monoclinic MoO2Cl2 (C2/m) was studied in r2SCAN with independent particles and HSE06's gap, at 589 nm, where its birefringence at 589 nm (if below the direct band gap) equals 0.355 and its refractive index at 589 nm (for photon energies below the direct gap) equals 2.26.
Within DFT-r2SCAN, cubic GaCuMgLi (F-43m) is found to have a volumetric mass density of 4.47 g cm⁻³, an energy above the convex hull of competing phases of 170 meV per atom, an atomisation energy per atom of 2.60 eV atom⁻¹ and a DOS at the Fermi level of 0.28 per eV per atom.
triclinic Sb2OSeS (P-1) was studied in HSE06+D3, where its computed minimum vertical gap between the valence and conduction bands equals 1.58 eV, its computed band gap with SOC equals 1.51 eV, its volumetric mass density equals 5.70 g cm⁻³ and its energy above the convex hull of competing phases equals 10 meV per atom.
hexagonal OsRe2C (P-6m2) was studied in DFT-r2SCAN, where its formation energy equals -0.05 eV atom⁻¹.
A (111) slab of orthorhombic Ac3C4 (Cmmm) was studied in DFT-r2SCAN, where its surface energy γ equals 0.56 J/m2.
rhombohedral NiMgO2 (R-3m) was studied in r2SCAN+U, where its incompressibility equals 189 GPa.
orthorhombic RaNiO3 (Cmc21) (no spin) was studied in r2SCAN+U, where its formation energy equals -1.42 eV atom⁻¹.
Within r2SCANh, orthorhombic CaB4 (Pnma) is found to have a computed energy band gap of 0.35 eV.
Within DFT-HSE06, tetragonal NbSnGaO6 (P-421m) is found to have a volume of 11.2 Å^3/atom.
Within DFT-r2SCAN, 4H hexagonal Ag is found to have a formation energy of 0.00 eV atom⁻¹.
Within PBEsol, with HSE06's band energies, tetragonal ZnSiSb2 (I-42d) (carriers: holes) is found to have a percentage of hole resistivity due to acoustic phonon scattering (rounded to the nearest 5%) of 25 % and a density of states effective mass m*_d of holes from HSE06 bands of 0.30 m_e.
Within DFT-r2SCAN, monoclinic Hf2Sc4Si6O19N2 (C2/m) is found to have a volumetric mass density of 4.48 g cm⁻³, an energy above the convex hull of competing phases of 52 meV per atom and an atomisation energy per atom of 6.86 eV atom⁻¹.
monoclinic Cr11Rb8Cs2Te16 (Cm) (temperature: 300) was studied in Boltzmann equation in r2SCAN (remark: without scattering by spins), where its κ_l,avg (300 K, phonon BTE, r2SCAN) equals 0.27 W/(m·K), its smallest eigenvalue of the κ_L tensor at 300 K (r2SCAN-BTE) equals 0.17 W/(m·K) and its κ_ph anisotropy ratio (max/min, 300 K, r2SCAN-BTE) equals 2.06.
Within DFT-r2SCAN, orthorhombic PtPd2Cu3O6 (Pmna) is found to have a net spin moment of 0.00 μ_B/atom.
Within r2SCAN+rVV10, a (010) slab of monoclinic GaIn3LiP3TeS (C2) (remark: may be polar) is found to have a surface energy γ of 0.77 J/m2.
A (02-21) slab of rhombohedral Mo3ZnO7 (R3) was studied in DFT-r2SCAN (remark: may be polar), where its surface energy γ equals 1.43 J/m2.